Formula & Space group & Case & Method & Remark & Result \\
\hline
a free-standing (100) film of 6 cation layers cut from cubic (Fm-3m) ZrO2 & - & with 2 H2O taken up on each face per 26 Å² cell & HSE06 on r²SCAN+rVV10 geometries & the same calculation in r2SCAN+rVV10 missed its lab check; the film left that phase as it relaxed, and what it became depends on the search; the bare film was held to its symmetry & energy change from the bare film (per H2O taken up, negative if favorable) -2.086 eV \\
Al1 Mo3 & Pm$\bar{3}$n, no. 223 & Ca at the Mo position & RPBE on r²SCAN geometries & not checked against measurements & solution energy (against bulk Ca and bulk Mo) 3.38 eV \\
oxygen vacancy with incorporated hydrogen near the interface between amorphous ZrO$_2$ and the amorphous Al$_2$O$_3$ beneath it & - & 0.1 Å into the amorphous Al2O3 from interface 1 & r²SCAN & one site in one model; not checked against measurements & binding energy (positive if bound) relative to a free H atom (charge +1 before and after) 3.70 eV; binding energy (positive if bound) relative to a free H atom (charge 0 before and after) 2.59 eV \\
wet-etch step in which aqueous F⁻ breaks the Si-Ge bond of the SiGe cluster model Si(SiH$_3$)$_2$(OH)-GeH$_3$ & - & 3 further explicit waters, etchant at 1 mol/L, associative path & ωB97M-V/C-PCM//B3LYP-D4 & this method missed its lab check; a lower path may exist; ωB97M-V's barriers for Ge and SiGe are far above those from measured etch rates & Gibbs energy barrier at 25 °C (largest rise from the reactants or any minimum reached first) 37.7 kJ/mol; log10 of the Eyring rate per bond in s⁻¹ (25 °C, 1 mol/L of etchant) 6.2 \\
bixbyite In$_2$O$_3$ & Ia$\bar{3}$, no. 206 & Na at the In position, on the In site with 6 O neighbours at a mean 2.19 Å, net spin 1 μB at charge +1 and 0 μB at charge 0 & HSE06 & the same atoms are lower as another defect; the host itself traps this carrier about as well & transition level above valence band (+1/0) 0.44 eV; transition level below conduction band (+1/0) 2.17 eV \\
atomic O adsorbed on Al-terminated γ-TiAl(110) precovered with 13.9 N per nm² & - & 1.37 nm² cell & rev-vdW-DF2 & this method missed its lab check on clean surfaces; the surface itself rearranges; the layer rearranges into a lower form than its reference; an adsorbed state may be short-lived; the layer has a lower arrangement that the search missed; may include a further rebuilding of the surface & formation energy (against H2O(g) and H2(g)) -2.74 eV; change in adsorption energy from the clean surface (positive if weaker) -0.67 eV \\
Tm-doped polar orthorhombic Hf$_{0.5}$Zr$_{0.5}$O$_2$ (Pca2₁) with Tm on 6.25% of cation sites and charge-compensating vacancies on 1.56% of O sites & - & stress-free, one quasi-random Hf15Zr15Tm2O63 cell, uniform polarization reversal through the tetragonal structure & LDA & not checked against measurements & switching barrier 39.2 meV per formula unit; energy of the reversed state relative to the start, with the dopants left in place 11.8 meV per formula unit; spontaneous polarization (half the charge switched along c) 51.6 μC/cm² \\
dimerized Si(100)-(2×1) with one terminal Si-Cl bond per dimer atom & - & etch step (*Si)2(*SiCl)SiCl + ClF(g) → (*Si)2SiClF + *SiCl2 (ClF breaking the Si-Si dimer bond), 1.18 nm² cell & r²SCAN+rVV10 & this method missed its lab check on barriers; a lower path may exist; for an etchant aimed at that atom, though a free one may go elsewhere & activation barrier (from the adsorbed state) 0.55 eV; transition-state energy (relative to the separated reactants) 0.34 eV; overall barrier (largest rise from any state to a later one) 0.55 eV \\
α-Al$_2$O$_3$ & R$\bar{3}$c, no. 167 & F–Ca complex ($\mathrm{F_{O}}$–$\mathrm{Ca_{Al}}$), charge -1, spin 1/2, about C1 symmetry & HSE06 & this charge is never the stable one & net spin on all the Al atoms 0.45 electrons; net spin on all the Ca atoms 0.12 electrons; net spin on all the F atoms 0.13 electrons; net spin on all the O atoms 0.30 electrons \\
near-interface H_i at the GaN(0001)/HfO$_2$ interface & - & 1.2 Å into the GaN from interface 1, the Ga face, (0001), of GaN against HfO2, bonded to 1 N at charge +1, bonded to 1 Ga + 1 Hf at charge -1 & TASK & one site in one model; a metastable level in HSE06; includes a wider rearrangement of the stack; the H stays a proton, with its electrons on the stack's own atoms; the same calculation in HSE06 missed its lab check & transition level above valence band of GaN (+1/0) 2.56 eV \\
Al1 N1 & - & H–Be complex ($\mathrm{H_{i}}$–$\mathrm{Be_{Al}}$), net spin 1 μB at charge -1 and 0 μB at charge -2 & HSE06 + one-dimensional multiphonon theory & one charge is never the lowest (negative U); the pair isn't bound at some charges; other routes probably dominate; depends on where the coupling is taken; such values missed their lab check badly, and real capture can be far faster & direct multiphonon capture cross-section at 300 K (hole capture at charge -2) 7.1e-19 cm²; direct multiphonon capture cross-section at 150 K (hole capture at charge -2) 9.6e-19 cm²; direct multiphonon capture cross-section at 450 K (hole capture at charge -2) 1.1e-18 cm²; direct multiphonon capture coefficient at 300 K (hole capture at charge -2) 6.6e-12 cm³/s; activation energy of the capture cross-section near 300 K (hole capture at charge -2) 0.01 eV \\
amorphous Ga-Zn-O with Ga:Zn = 1:5 & - & O atom (bonded to 1 Ga and 2 Zn; 3.06 Å from the defect) at an O vacancy (charge +2; the missing O was bonded to 1 Ga and 3 Zn; nearest metals Zn at 2.0 Å, Zn at 2.4 Å, Zn at 2.6 Å, Ga at 2.6 Å and Zn at 3.0 Å) & r²SCAN & such values missed their lab check; a learned potential made the glass & quadrupole coupling C_Q of ¹⁷O 2.78 MHz; field-gradient asymmetry η 0.62 \\
AlN:Te (P63mc, [Te] = 3.0×10²¹ cm⁻³, 6.25% of N sites) & - & periodic array of neutral dopants, at the undoped r2SCAN lattice, no spin-orbit coupling & r²SCAN & not checked against measurements; the structure may be peculiar to so small a cell; the conduction band edge is ill-defined & shift on doping of the lowest level into which the conduction band edge splits (minority spin) -0.799 eV; spectral weight of the lowest level into which the conduction band edge splits (minority spin) 40 %; shift on doping of the second-lowest level into which the conduction band edge splits (minority spin) 0.625 eV; spectral weight of the second-lowest level into which the conduction band edge splits (minority spin) 40 % \\
α-cristobalite SiO$_2$(101) surface with a single-silanol density of 4.9 nm⁻² & - & reaction O-Mn(EtCp)* + H2 → O-MnH* + EtCpH (co-reactant's ligand exchange; following O-H* + Mn(EtCp)2 → O-Mn(EtCp)* + EtCpH; the grafted Mn is bonded to one O and one OH of the surface), 1.63 nm² cell & r²SCAN+rVV10 & - & H-C distance at the transition state (a bond that the reaction forms) 1.32 Å; Mn-H distance at the transition state (a bond that the reaction forms) 1.76 Å; H-H distance at the transition state (a bond that the reaction breaks) 1.17 Å; Mn-C distance at the transition state (a bond that the reaction breaks, shortest of 5) 2.34 Å; Mn-C distance at the transition state (a bond that the reaction breaks, longest of 5) 3.12 Å; lower bound on the transition state's imaginary frequency 926 cm-1 \\
gas-phase oxidative addition MoHCp(CO)2 + H2O → MoH2Cp(OH)(CO)2 & - & - & ωB97M-V//ωB97X-D3(BJ) & this method missed its lab check on activation energies & activation enthalpy at 298 K (from separated reactants, singlet path) 29.8 kJ/mol \\
Ru & Fm$\bar{3}$m, no. 225 & in shear on (001) along [100], other stresses relaxed & r²SCAN & past the first instability in r2SCAN & distance between the Ru-Ru neighbours that the load stretches most (at 22.8% shear strain) 3.090 Å; distance between the Ru-Ru neighbours that the load stretches most (at 23.6% shear strain) 3.112 Å; distance between the Ru-Ru neighbours that the load stretches most (at 24.5% shear strain) 3.135 Å \\